TaIrSi (Pnma, no. 62), (0 0 1) face, 14.5 Å film
functional: PBEsol
work function: 4.6 eV

La4Pd3Rh (Cm)
functional: MACE-MPA-0 (machine-learned potential)
bulk modulus: 63 GPa

SrScHfPt₂ (I4̄m2, no. 119)
functional: r2SCAN
density of states within about 0.2 eV of the Fermi level: 0.845 states/eV per atom

AgPdAuSn₄ (P2/m, no. 10)
functional: r2SCAN
density of states within about 0.4 eV of the Fermi level: 0.361 states/eV per atom
energy of mixing from Pd2AuSn4 and Ag2AuSn4 in the R-3m structure: 8.767 meV/atom